Simulation summary

Q: What does r2SCAN, with independent particles give for tetragonal Au3WTa2 in P4/mmm, #123?
A: The k (film, λ = 365 nm) is 2.99 and the film refractive index at 365 nm is 3.10.

Task: estimate the r2SCAN meta-GGA result for Ge (germanium).
Answer: r2SCAN phonon thermal conductivity in the a direction at room temperature from Boltzmann transport theory 62.39 W/(m·K), BTE-calculated b-direction phonon thermal conductivity κph at room temperature in r2SCAN 62.39 W/(m·K), lattice thermal conductivity along the c axis at room temperature (BTE, r2SCAN) 62.39 W/(m·K), mean free path above which phonons carry half of the heat at room temperature (Boltzmann transport, r²SCAN) 355.3 nm, directionally averaged lattice thermal conductivity κl at room temperature for a monoisotopic composition (Peierls–Boltzmann equation, r2SCAN) 70.80 W/(m·K) and four-phonon contribution to the total scattering rate of heat-carrying phonons at room temperature (r2SCAN) 8 %
Experiment gives it a thermal conductivity of 0.58 W/(cm K), or 58 W/(m K) (300 K, intrinsic) and a thermal conductivity of 0.6 W/(cm K) (diamond, 300 K).

Task: estimate the r2SCAN+U result for orthorhombic NiBa4O5 in Immm, #71.
Answer: volumetric mass density 6.20 g/cm³ and energy relative to competing phases 27 meV per atom

Task: estimate the r2SCAN+rVV10 result for tetragonal Al2CuNaTe4 in I-42m, #121.
Answer: volumetric mass density 4.50 g/cm³, energy relative to competing phases 84 meV per atom and cohesive energy per atom 3.37 eV atom⁻¹

Q: What does r2SCAN meta-GGA give for the (10-10) surface of NiGe in P6/mmm (no spin)?
A: The surface energy per unit area is 1.1 J/m^2.

Task: estimate the a learned potential, harmonic, on a structure that the potential relaxed and DFT didn't result for monoclinic Pb7Sb2F20 in C2/m, #12.
Answer: wavenumber of the lowest-lying q = 0 optical phonon computed with an ML potential (negative for an unstable mode) 22 cm-1, maximum phonon frequency at Γ from a machine-learned interatomic potential (no NAC) 545 cm-1, minimum phonon frequency over cell-doubling q-points with a machine-learned interatomic potential (negative values denote imaginary frequencies) 9 cm-1, wavenumber of the largest imaginary mode from a machine-learned force field (written as negative, 0 if absent) 0 cm-1, highest phonon frequency from a machine-learned interatomic potential 572 cm-1 and mean phonon frequency ⟨ω⟩ (MLIP) 182 cm-1

Q: What does r2SCAN, of the electrons alone, at long wavelengths give for hexagonal Nb3YO6 in P6322, #182?
A: The birefringence magnitude is 1.128 and the optical refractive index is 2.883.

Task: estimate the Boltzmann equation in r2SCAN result for Lu2CrTh3O12 in Cmme (temperature: 300).
Answer: Tr(κL)/3 at room temperature from DFT (r2SCAN) and the Boltzmann transport equation 5.46 W/(m·K), minimum over directions of the r2SCAN lattice thermal conductivity (LTC) at room temperature 2.41 W/(m·K), ratio of the largest to the smallest principal lattice thermal conductivity at room temperature calculated with r2SCAN 3, r2SCAN average phonon linewidth-to-frequency ratio at room temperature 2.8 % and r2SCAN BTE coherent share of κ_lat at room temperature 12.89 %

Task: estimate the Boltzmann transport at a constant relaxation time (r2SCAN's bands fitted to HSE06's, with spin-orbit coupling) result for tetragonal ordered Mg0.25Zn0.75Te in I-42m, #121 (temperature: 900, bands: hse06, doping: 19).
Answer: CRTA Seebeck coefficient α at 900 K for 10¹⁹ cm⁻³ electron doping -249 μV/K, electron conductivity effective mass at 900 K and a carrier concentration of 10¹⁹ cm⁻³ 0.20 m0, n-type complexity factor Nv*K* at 900 K and n = 10¹⁹ cm⁻³ 1.2, maximum n-type power factor at 900 K (τ = 10 fs) 35.4 μW/(cm K²), peak thermoelectric power factor (PF) for electrons along the most favorable axis at 900 K with a constant relaxation time of 10 fs 41.8 μW/(cm K²) and n-type power factor anisotropy at 900 K (best-axis peak over worst-axis value at the same doping) 1.8

Q: What does HSE06 hybrid DFT give for CdPtO3 in Pmma?
A: The magnetization M is 0.0 μB per atom.

Task: estimate the r2SCAN+rVV10 result for cubic Ca3GeCl3 in Pm-3m, #221 (remark: the magnetic order is undecided).
Answer: largest local moment 0.13 Bohr magnetons, magnetization 0.02 T, spin polarization ratio at the Fermi energy (absolute value) 16 % and magnetic energy difference ΔE = E_other − EFM (lowest-energy other order) 3 meV per magnetic atom

Q: What does r2SCAN+rVV10 give for cubic ordered Na0.25Li2.75P in Pm-3m, #221?
A: The volumetric mass density is 1.72 g/cm³, the energy relative to competing phases is 37 meV per atom and the cohesive energy per atom is 2.80 eV atom⁻¹.

Q: What does r2SCAN+U, with independent particles give for columbite-type cadmium metavanadate (gap: own, wavelength: 248, period: 100, width: 30, height: 150)?
A: The film refractive index at 248 nm is 2.06 and the k (film, λ = 248 nm) is 1.30.

Task: estimate the r2SCAN meta-GGA result for trigonal Ru8LiN in P3m1, #156.
Answer: E_f 0.0 eV atom⁻¹

Task: estimate the r2SCAN meta-GGA result for a (111)-oriented cubic Mo6Ba4O19 surface in I23, #197 (remark: may be polar).
Answer: surface energy per unit area 0.8 J/m^2

Q: What does DD-r2SCANH with spin-orbit coupling give for majindeite (Mo3Mg2O8)?
A: The DD-r²SCANH direct–fundamental gap difference Eg,dir − Eg is 0.00 eV.

Q: What does r2SCAN+rVV10 give for orthorhombic Sn3InAs in Imm2, #44?
A: The magnetization M is 0.0 μB per atom.

Task: estimate the r2SCAN+rVV10 result for trigonal HgGeTe in P3m1, #156.
Answer: volumetric mass density 8.19 g/cm³, energy relative to competing phases 133 meV per atom, cohesive energy per atom 2.40 eV atom⁻¹ and D(EF) 0.21 per eV per atom

Q: What does r2SCAN meta-GGA give for a (170)-oriented orthorhombic MoSc2B5 surface in Cmcm, #63?
A: The vacuum work function is 3.8 eV.

Task: estimate the r2SCAN meta-GGA result for triclinic LiSiAsO5 in P-1, #2.
Answer: E_f -2.1 eV atom⁻¹

Task: estimate the r2SCAN meta-GGA result for orthorhombic Lu2W3O12 (lutetium tungstate) in Pbcn, #60.
Answer: E_f -2.8 eV atom⁻¹

Q: What does r2SCAN meta-GGA give for tetragonal AlHg2CuSe4 in I-42m, #121 (temperature: 300)?
A: The lattice thermal conductivity along the c axis at room temperature (BTE, r2SCAN) is 0.62 W/(m·K).

Q: What does r2SCAN meta-GGA give for cubic Pd2B in Fm-3m, #225?
A: The E_f is -0.2 eV atom⁻¹.

Task: estimate the r2SCAN meta-GGA result for orthorhombic Fe4Ba2OS5 in Pmc21, #26.
Answer: magnetization M 0.0 μB per atom